OH-terminated α-cristobalite SiO$_2$(101) (single silanols, 4.9 OH/nm²), Mo(CO)6 adsorbed, 1.63 nm² cell / transition-state theory on optB88-vdW//r2SCAN+rVV10 (remark: not checked against measurements) / Arrhenius activation energy E$_a$,des for desorption of the intact molecule, T = 250 °C: 0.55 eV / log10 of the molecular desorption rate constant in s⁻¹ at 150 °C: 10.0 / log10 of the molecular desorption rate constant in s⁻¹ at 250 °C: 11.3 / log10 of the molecular desorption rate constant in s⁻¹ at 350 °C: 12.2 / log10 of the molecular desorption rate constant in s⁻¹ at 450 °C: 12.7
amorphous HfO$_2$ with a surface F density of 6.7 nm⁻², reaction MoO2Cl2 → MoO2Cl* + Cl* at a full inhibitor layer of butanethiol (bound by BuSH + F* → C4H9S* + HF; 4.2 per nm²), 1.19 nm² cell, gas at 10 Pa / transition-state theory on HSE06-D3(BJ)//r2SCAN+rVV10 (remark: not checked against measurements; from a constrained structure, not a true saddle; one patch of a glass that a learned potential made; the slab has a lower form; with estimated vibrations) / log10(k/s⁻¹) from the adsorbed state at 400 °C: 2.9
Cu(111) (clean surface), reaction [C4H9S]* + Ta(NtBu)(NMe2)3 → NMe2* + [C4H9S]Ta(NtBu)(NMe2)2* (Ta(NtBu)(NMe2)3 = (tert-butylimido)tris(dimethylamido)tantalum) at a full inhibitor layer of butanethiol (bound by BuSH → C4H9S* + ½ H2; 6.1 per nm²), less one molecule per cell,, 1.48 nm² cell / rev-vdW-DF2//r2SCAN+rVV10 (remark: not checked against measurements; a higher saddle may lie on the way; a surface atom is drawn up, over an unknown barrier; an inhibitor lifts off the surface, over an unknown barrier; an unconfirmed saddle; includes a rearrangement of the surface; the top may be a constrained point on the way into the layer) / apparent activation energy relative to the separated reactants: 1.76 eV / activation energy E$_a$ referenced to the adsorbed state: 2.35 eV
bare TiN(100), reaction [C5H9O2]* + Mo(CO)6 → [C5H9O2]Mo(CO)5* + CO at a full inhibitor layer of pivalic acid (bound by tBuCOOH → C5H9O2* + ½ H2; 3.9 per nm²), 1.78 nm² cell / optB88-vdW//r2SCAN+rVV10 (remark: not checked against measurements; from a constrained structure, not a true saddle; the reference layer relaxed to a lower form) / apparent activation energy relative to the separated reactants: 5.16 eV
W(110) (clean surface), Hf(NO3)4 adsorbed on a full inhibitor layer of butanethiol (bound by BuSH → C4H9S* + ½ H2; 6.1 per nm²), 1.48 nm² cell / optB88-vdW//r2SCAN+rVV10 (remark: not checked against measurements; the adsorbed precursor is ionized, so this holds only at about one per cell) / energy change on adsorption of the intact molecule (negative if bound): -1.05 eV
Ru(0001) (clean surface), tris(acetylacetonato)ruthenium adsorbed on a full inhibitor layer of butanethiol (bound by BuSH → C4H9S* + ½ H2; 5.7 per nm²), less one molecule per cell,, 1.57 nm² cell / transition-state theory on r2SCAN+rVV10 (remark: not checked against measurements; with estimated vibrations) / Arrhenius activation energy E$_a$,des for desorption of the intact molecule, T = 250 °C: 0.79 eV / log10(ν$_{des}$ / s⁻¹) for desorption of the intact molecule at 250 °C: 19.6 / log10 of the molecular desorption rate constant in s⁻¹ at 150 °C: 10.1 / log10 of the molecular desorption rate constant in s⁻¹ at 250 °C: 11.9